First-principles data

gaseous CH2NH | PBE0-D3(BJ) | molecular dipole 2.01 D | HOMO level -7.82 eV | computed HOMO–LUMO energy gap 7.21 eV | zero-point energy, E_ZPE 105.2 kJ mol⁻¹ | standard molar entropy at 298 K 227 J/(mol K)
pair of neutral Na and Hg atoms in vacuum, lowest state found, a positive value means Hg is the positive end of the dipole | scalar-relativistic r2SCAN | μ(R = 0.6 Å) -0.54 D | μ(R = 0.7 Å) -0.89 D | μ(R = 0.8 Å) 1.98 D | μ(R = 0.9 Å) 0.46 D | μ(R = 1 Å) -4.38 D | μ(R = 1.1 Å) -3.42 D
gaseous BCl2(NMe3), name: dichloro(trimethylamine)boron | ωB97M-V without VV10//ωB97X-D3(BJ) | net dipole moment 6.41 D
gaseous YCl2(NiPr2) | PBE0-D3(BJ) | permanent electric dipole moment 4.22 D | energy of the highest occupied molecular orbital -6.31 eV | computed HOMO-LUMO energy gap 4.93 eV | E_ZPVE 511.8 kJ mol⁻¹ | standard molar entropy at 298 K 517 J/(mol K) | wavenumber of the strongest IR-active mode in the harmonic approximation 2966 cm-1